compound  case  method  remark  result
tetragonal (P42/nmc) HfO2 with Al on 12.5% of the cation sites, Si on 6.25% of the cation sites and compensating vacancies on 3.12% of the O sites  stress-free, one quasi-random Hf26Al4Si2O62 cell  r2SCAN+rVV10  the tetragonal cell is distorted, and is tetragonal only on average  mean atomic charge of Al from Bader analysis 2.59 e; mean atomic charge of Hf from Bader analysis 2.73 e; mean atomic charge of Si from Bader analysis 3.31 e; mean atomic charge of O from Bader analysis -1.42 e
wurtzite AlN co-doped with Mg (16.7% of cation sites) and Si (16.7% of cation sites)  stress-free, one quasi-random Al32Mg8Si8N48 cell  r2SCAN+rVV10  -  mean atomic charge of Al from Bader analysis 2.50 e; mean atomic charge of Mg from Bader analysis 1.70 e; mean atomic charge of Si from Bader analysis 3.15 e; mean atomic charge of N from Bader analysis -2.47 e
monoclinic (P21/c) Hf0.5Zr0.5O2 with Al on 18.8% of the cation sites and compensating vacancies on 4.69% of the O sites  stress-free, one quasi-random Hf13Zr13Al6O61 cell  r2SCAN+rVV10  -  mean atomic charge of Al from Bader analysis 2.59 e; mean atomic charge of Hf from Bader analysis 2.72 e; mean atomic charge of Zr from Bader analysis 2.68 e; mean atomic charge of O from Bader analysis -1.40 e
dysprosium-doped wurtzite AlN (8.33% of cation sites)  stress-free, one quasi-random Al44Dy4N48 cell  r2SCAN+rVV10  -  mean atomic charge of Al from Bader analysis 2.50 e; mean atomic charge of Dy from Bader analysis 1.88 e; mean atomic charge of N from Bader analysis -2.44 e
oxygen-doped wurtzite AlN (6.25% of the anion sites) with 2.08% compensating cation vacancies  (0001) film at +2% biaxial strain, Al47N45O3 cell  r2SCAN+rVV10  -  mean atomic charge of Al from Bader analysis 2.50 e; mean atomic charge of N from Bader analysis -2.50 e; mean atomic charge of O from Bader analysis -1.76 e
Y-doped rocksalt AlN with 50% of the cation sites substituted  stress-free, one quasi-random Al24Y24N48 cell  r2SCAN+rVV10  -  mean atomic charge of Al from Bader analysis 2.47 e; mean atomic charge of Y from Bader analysis 1.99 e; mean atomic charge of N from Bader analysis -2.23 e
rock salt AlN with Ca on 33.3% of the cation sites and V on 16.7% of the cation sites  stress-free, one quasi-random Al24Ca16V8N48 cell  r2SCAN+rVV10  -  mean atomic charge of Al from Bader analysis 2.48 e; mean atomic charge of V from Bader analysis 1.96 e; mean atomic charge of Ca from Bader analysis 1.43 e; mean atomic charge of N from Bader analysis -2.04 e
wurtzite Al0.75Sc0.25N with Be on 12.5% of the cation sites and compensating vacancies on 4.17% of the N sites  stress-free, one quasi-random Al30Sc12Be6N46 cell  r2SCAN+rVV10  -  mean atomic charge of Al from Bader analysis 2.49 e; mean atomic charge of Be from Bader analysis 1.72 e; mean atomic charge of Sc from Bader analysis 1.89 e; mean atomic charge of N from Bader analysis -2.34 e